Calculated properties

BaSrAl$_{4}$S$_{4}$Se$_{4}$ (space group C222), at 4 GPa by HSE12 (remark: without LO-TO splitting) -> highest zone-center phonon 513 cm-1
Cs$_{2}$Ac$_{2}$SeS$_{3}$ (space group Pm) by PBEsol -> static dielectric constant 12
Ag$_{3}$AuTeSe (space group R3) by revTPSS (remark: doubtful: the gap is so narrow that the bands may be inverted) -> hole mass (harmonic mean over directions) 0.940 m_e
TaV2MoO6 (space group R3) by r2SCAN+rVV10 (remark: doubtful) -> theoretical band gap 0.8 eV
Zn$_{3}$WN$_{4}$ (space group I$\bar{4}$2m) by HSE06 -> theoretical smallest direct gap 3.480 eV
MoAl4 (space group R-3m) by MACE-MPA-0 (machine-learned potential) -> volume 16 Å³/atom
LaAuAs (space group P63/mmc), on the lattice of LaPdAs by PBEsol (remark: doubtful) -> lowest optical phonon at the zone centre (negative if imaginary) 28.77 cm⁻¹
half-Heusler ZrRhBi, -1% biaxial strain in the (001) plane by MACE-MPA-0+D3(BJ) (machine-learned potential) -> energy relative to the unstrained cell 3.083 meV/atom, mean in-plane stress, positive in tension -2.304 GPa
Cs2SrPbCl6 (space group Fm-3m) by TASK -> electron effective mass 0.78 m_e
CrCu$_{3}$Te$_{4}$ (space group P$\bar{4}$3m) by MACE-MPA-0 (machine-learned potential) -> formation energy -0.1 eV/atom
TaWMo$_{2}$S$_{8}$ (space group P3m1) by GFN1-xTB (tight binding) (remark: doubtful: it relaxed to a cell whose proportions differ from the given one's by over 8%; without LO-TO splitting) -> highest zone-center phonon 441 cm-1
Cu$_{2}$GeS$_{3}$ (space group Imm2), +1.2% uniaxial strain along [001] by PBEsol -> volume 18 Å³/atom
3R-NbSe$_{2}$, -1.5% uniaxial strain along [11-20], other dimensions held by GFN1-xTB (tight binding) (remark: doubtful: it relaxed to a cell whose proportions differ from the given one's by over 8%) -> density of states within about 0.2 eV of the Fermi level 1.462 states/eV per atom, mean Fermi velocity 1.288 10⁵ m/s, energy relative to the unstrained cell 0.709 meV/atom, uniaxial stress, positive in tension -1.129 GPa
In$_{3}$GaAlP$_{5}$ (space group Cm) by r2SCAN-L -> hole mass (harmonic mean over directions) 0.240 m_e
Mg$_{3}$Cd$_{2}$HgS$_{6}$ (space group P3m1) by PET-OMat-S (machine-learned potential) -> formation energy -0.9 eV/atom
Mg$_{2}$ZnTe$_{3}$ (space group Cmc2$_{1}$) by PBEsol -> mean lattice thermal conductivity at 300 K 6.488 W/(m K), mean lattice thermal conductivity at 300 K with a single isotope of each element 6.651 W/(m K)